Calculated properties

| crystal | symmetry | system | theory | remark | result |
|---|---|---|---|---|---|
| Sr3Bi2Se6 | R-3m, rhombohedral | - | HSE06 | - | calculated smallest direct gap 1.244 eV |
| BaCaSnBi | Pmmm, orthorhombic | - | r2SCAN+SOC | - | density of states within about 0.2 eV of the Fermi level 0.505 states/eV per atom; mean Fermi velocity 7.160 10⁵ m/s |
| VPtGe | P21/m, monoclinic | (100) in-plane biaxial strain of +3% | r²SCAN | - | longest distance from V to its first shell of neighbours 3.007 Å; strain normal to the (100) plane -3.367 % |
| Rb4SeSO6 | P3m1 | - | r²SCAN | - | volume 21 Å³ per atom |
| FeCoAl2 | Fm-3m, cubic | pressurized to 5 GPa | PET-OMAD-S (machine-learned potential) | - | longitudinal speed of sound in a polycrystal 7.672 km/s; transverse speed of sound in a polycrystal 4.455 km/s; elastic Debye temperature 661.4 K |
| CaAg2SiTe4 | I-42m, tetragonal | - | PBEsol | - | hole mass (harmonic mean over directions) 0.398 m_e |
| CaZnGe | P63mc | at 0.5 GPa | HSE06 | doubtful: it relaxed to a cell whose proportions differ from the given one's by over 8% | density of states within about 0.2 eV of the Fermi level 0.103 states/eV per atom |
| CoSnCl2F4 | P-1, triclinic | - | PBEsol | - | magnetic moment 0.4 μB per atom |
| CsRbTe | P4/nmm | +1.5% biaxial strain in the (001) plane | PET-MAD-S 1.6 (machine-learned potential) | - | volume 57 Å³ per atom |
| LaTiPd2Zn | I-4m2, tetragonal | - | SevenNet-l3i5 (machine-learned potential) | without LO-TO splitting | highest zone-center phonon 192 cm⁻¹ |
| AgBiOSe | P4/nmm | +1.5% biaxial strain in the (110) plane | LDA | - | lowest optical phonon at the zone centre (negative if imaginary) 27.64 cm⁻¹ |
| Au4AgSn3 | Pmm2, orthorhombic | - | WC | - | calculated band gap 0.0 eV |